First-principles data

With r2SCAN+rVV10, we obtain for trigonal LaAgZnAs$_2$ [P3m1] a formation energy of -0.81 eV per atom. With r2SCAN+U, we obtain for monoclinic Ca$_2$FeGaO$_5$F [Cc] a formation energy of -2.57 eV per atom. With r2SCAN+rVV10, we obtain for cubic SrCa$_3$S$_4$ [Pm-3m] a formation energy of -2.46 eV per atom. Calculations on triclinic NaPt$_2$O$_4$ [P-1] with r2SCAN+rVV10 yield a formation energy of -0.81 eV per atom. Calculations on Na6MnSe4 [P63mc] with r2SCAN+rVV10 yield a formation energy of -1.22 eV per atom. With r2SCAN, we obtain for monoclinic Eu$_2$(SO$_4$)$_3$ [C2] a formation energy of -2.07 eV per atom. Calculations on Be2BO2(BO3) [Ima2] with r2SCAN yield a formation energy of -2.74 eV per atom. With r2SCAN+U, we obtain for monoclinic Ni$_2$(PO$_4$)F [C2/m] a formation energy of -2.02 eV per atom. Calculations on triclinic NaCuZr$_2$F$_{11}$ [P-1] with r2SCAN yield a formation energy of -3.48 eV per atom. Calculations on tetragonal Cs$_2$CoPdF$_6$ [P4/mmm] with r2SCAN+U yield a formation energy of -2.38 eV per atom. With r2SCAN, we obtain for tetragonal TbVO$_4$ [I4$_1$/amd] a formation energy of -3.32 eV per atom. With PBE, we obtain for δ-Ni$_2$Al$_3$ a formation energy of -0.61 eV per atom. Experimentally, Ni2Al3 (P-3m1) has a formation enthalpy of -282.6 kJ/mol (δ). With PBE, we obtain for LiTcO4 [F-43m] a formation energy of -1.74 eV per atom. With r2SCAN, we obtain for orthorhombic CaRh$_2$IrB$_2$ [Cmmm] a formation energy of -0.68 eV per atom. Calculations on rhombohedral RbFe$_2$Ni$_3$As$_2$ [R-3m] with r2SCAN yield a formation energy of -0.25 eV per atom. Calculations on triclinic CoFeF$_6$ [P-1] with r2SCAN+U yield a formation energy of -2.38 eV per atom. With r2SCAN+U, we obtain for orthorhombic Sr$_3$Co$_2$O$_5$Cl$_2$ [Fmmm] a formation energy of -2.28 eV per atom. Calculations on orthorhombic FeO [Cmcm] with r2SCAN+U yield a formation energy of -1.33 eV per atom. In the lab, FeO (Fm-3m) shows a formation enthalpy of -65.7 kcal/mol (298 K). Calculations on tetragonal Fe$_2$Co [P4/nmm] with r2SCAN yield a formation energy of -0.16 eV per atom. With r2SCAN, we obtain for rhombohedral LuTi$_3$(BO$_3$)$_4$ [R32] a formation energy of -2.95 eV per atom. With r2SCAN+rVV10, we obtain for trigonal Cr$_2$CF$_2$ [P-3m1] a formation energy of -1.63 eV per atom. With r2SCAN+U, we obtain for monoclinic MoO$_2$(SeO$_3$) [P2$_1$/c] a formation energy of -1.41 eV per atom. Calculations on orthorhombic WMoF$_6$ [Pmna] with r2SCAN+U yield a formation energy of -2.63 eV per atom. Calculations on rhombohedral Cu$_3$TaSeS$_3$ [R3m] with HSE06 yield a formation energy of -0.74 eV per atom. Calculations on tetragonal LiRuGe [I4/mmm] with r2SCAN yield a formation energy of -0.20 eV per atom. Calculations on monoclinic FeO(SO$_4$) [C2/c] with r2SCAN yield a formation energy of -1.33 eV per atom. With r2SCAN+U+rVV10, we obtain for orthorhombic VOCl$_2$ [Imm2] a formation energy of -1.76 eV per atom. Experimentally, VOCl2 (Immm) has a formation enthalpy of -165 kcal/mol (298 K). Calculations on hexagonal TlMn$_3$Te$_4$ [P6$_3$/mmc] with r2SCAN yield a formation energy of -0.49 eV per atom. With r2SCAN, we obtain for CsAuGa [Cmce] a formation energy of -0.19 eV per atom. Calculations on trigonal Pa$_2$ZrO$_6$S [P-3m1] with r2SCAN+rVV10 yield a formation energy of -3.53 eV per atom. Calculations on orthorhombic BaTe$_2$O$_6$ [Cmcm] with PBE yield a formation energy of -1.40 eV per atom. Calculations on rhombohedral KBO$_2$ [R-3c] with r2SCAN yield a formation energy of -2.47 eV per atom. Experiment gives KBO2 (R-3c) a formation enthalpy of -981.6 kJ/mol (298.15 K).